NH2/NH-terminated amorphous Si3N4 (4.3 NH2/nm², 4.3 NH/nm²), reaction Mo(CO)6 → MoC6O6(NH2)* (in which the surface's Si-N bond parts, with what it took from the surface in brackets) at a full inhibitor layer of butanoic acid (bound by nPrCOOH + NH2* → C4H7O2* + NH3; 4.3 per nm²), cell footprint 1.16 nm² by optB88-vdW//r²SCAN+rVV10 (remark: not checked against measurements; its edge-sharing tetrahedra may be unusually reactive; one patch of a glass that a learned potential made; the slab has a lower form) → ΔE, separated reactants → adsorbed products 0.58 eV
bare C54-TiSi2(001), reaction [C6H6N]* + MoO2Cl2 → Cl* + [C6H6N]MoO2Cl* at a full inhibitor layer of aniline (bound by aniline → C6H6N* + H*; 4.5 per nm²), 1.57 nm² cell by r²SCAN+rVV10 (remark: not checked against measurements; the slab has a lower form) → ΔE, separated reactants → adsorbed products -1.78 eV, reaction energy from the separated reactants to the separated products 1.43 eV
amorphous SiO2, reaction Si-O + H2S → Si-SH + H-O of one molecule with one Si-O bond, at one 1.63 Å bond picked for a low transition state, with the attacked Si bonded to 4 O, and the leaving O to 2 Si at an angle of 117° to the bond by PBE0-D3(BJ) on r²SCAN+rVV10 geometries (remark: the same calculation in r2SCAN+rVV10 missed its lab check on reaction energies; a learned potential made the glass) → product-state energy with the free molecule plus empty glass as the zero of energy (negative = more stable) 0.54 eV
Cl loss from MoOCl2* to give MoOCl* and Cl* on the Si-terminated (10-11) facet of hexagonal-phase MoSi2 by optB88-vdW//rev-vdW-DF2 (remark: this method puts whole depositions too far uphill) → ΔE_rxn (species adsorbed separately) -0.07 eV